DFT results

We ran r²SCAN on Sr3PbNiO6 (strontium lead nickel oxide) in R-3c (remark: the magnetic order is undecided) and found that its net spin moment is 0.18 μB per atom.